DFT (PBE) run on CdI2-type HfSe2, two-dimensional (2D) nanosheet, number of layers: 3 finished: EA = 5.06 eV
HSE06@PBE run on NbS2I2, sheet finished: EA = 3.46 eV
DFT-LDA run on BSb, (110)-oriented film, roughly 8 Å in thickness, outermost Sb sites occupied by P finished: EA = 5.06 eV
HSE06@PBE run on SiO2, (100) film, about 10 Å thick finished: EA = 3.40 eV
DFT (r2SCAN) run on Na3Ag2Cl5 (space group Immm, No. 71), (010)-oriented surface, t_film = 5.5 Å finished: EA = 2.73 eV
r²SCAN+rVV10 run on In2SeS (space group R3m), sheet, 2 layers (remark: doubtful) finished: EA = 4.42 eV
DFT (PBE) run on NaBiF4 (space group R-3m, No. 166), (11-20)-oriented surface, t_film = 4.0 Å finished: EA = 2.28 eV
DFT (PBE) run on RbAlO2 (space group Pna21), (010) surface, 4.0 Å film finished: EA = 1.98 eV
DFT (r2SCAN) run on β-GaS, two-dimensional (2D) nanosheet, number of layers: 4 finished: EA = 3.94 eV
PBE0@PBE run on CdI2-type GeI2 (space group P-3m1), sheet, 2 layers finished: EA = 3.15 eV
DFT-LDA run on Ge3Si3P4As2 (space group Cm, No. 8), two-dimensional (2D) nanosheet, number of layers: 2 (remark: doubtful) finished: EA = 4.20 eV
r²SCAN+D3(BJ) run on WMoS4 (space group Pmmn), sheet, 2 layers finished: EA = 4.19 eV
PW91 run on In2BAs3 (space group Imm2), (100) surface, 7.8 Å film finished: EA = 4.05 eV
TPSS run on thortveitite-type Cd2V2O7, (110)-oriented surface, t_film = 11.1 Å finished: EA = 4.51 eV
r²SCAN+rVV10 run on ordered Sb2Se1.5Te1.5 (space group Cm, No. 8), two-dimensional (2D) nanosheet, number of layers: 2 (remark: doubtful) finished: EA = 4.86 eV
PBE+D3(BJ) run on CsICl2 (space group R-3m, No. 166), (11-20)-oriented surface, t_film = 6.0 Å finished: EA = 3.75 eV
DFT (PBE) run on corundum-type In2O3 (space group R-3c, No. 167), (0001)-oriented surface, t_film = 7.4 Å finished: EA = 5.08 eV; vs observed: In2O3 (Ia-3): electron affinity = 4.5 eV
DFT (PBEsol) run on ZrSe2, two-dimensional (2D) nanosheet finished: EA = 5.20 eV
PBE+D4 run on KNaTe (space group Pnma, No. 62), (001)-oriented surface, t_film = 14.1 Å finished: EA = 1.81 eV
DFT-LDA run on YCl3 (space group C2/m, No. 12), two-dimensional (2D) nanosheet, number of layers: 2 finished: EA = 3.85 eV
HSE06@PBE run on Ag2CO3 (space group P21/m, No. 11), (001)-oriented surface, t_film = 14.8 Å finished: EA = 5.26 eV
DFT (PBEsol) run on Ge5Si (space group Imm2, No. 44), (100)-oriented surface, 8.0 Å slab, dangling bonds saturated with H finished: EA = 3.37 eV
DFT (PBE) run on NaLaO2 (space group I41/amd, No. 141), (110)-oriented surface, t_film = 10.2 Å finished: EA = 1.66 eV
DFT (PBEsol) run on SnS (space group Pnma, No. 62), (010)-oriented surface, t_film = 6.0 Å finished: EA = 4.27 eV; vs observed: SnS (Pnma): electron affinity = 3.65 eV (single crystal, 300 K, XPS and IPES)
DFT (PBE) run on AlYO3 (space group P3m1), (11-20) surface, 9.9 Å film finished: EA = 1.79 eV
hybrid DFT (HSE06) run on SnO2 (space group P3121), (0001) surface, 10.4 Å film finished: EA = 5.21 eV; vs observed: SnO2 (rutile, P42/mnm): electron affinity = 4.5 eV (approximate, from conduction band minimum versus vacuum)
HSE06@PBE run on PbSe (space group Cmcm, No. 63), two-dimensional (2D) nanosheet, 1 layer thick finished: EA = 3.04 eV; vs observed: PbSe (Fm-3m): electron affinity = 4.2 eV
DFT-LDA run on B3Sb2As (space group Imm2, No. 44), (100)-oriented surface, t_film = 3.6 Å finished: EA = 4.27 eV
optB88-vdW run on ordered W0.5Mo0.5Se1.5Te0.5 (space group Pmc21, No. 26), two-dimensional (2D) nanosheet, number of layers: 2 (remark: doubtful) finished: EA = 4.48 eV
DFT-LDA run on ordered W0.5Mo0.5O3 (space group Pm, No. 6), two-dimensional (2D) nanosheet, 1 layer thick (remark: doubtful) finished: EA = 7.95 eV
PBE+D3(BJ) run on InAlTe3 (space group Cm, No. 8), two-dimensional (2D) nanosheet, 1 layer thick finished: EA = 4.83 eV
DFT (PBEsol) run on hexagonal CsCdBr3, (10-10)-oriented surface, t_film = 19.8 Å finished: EA = 2.77 eV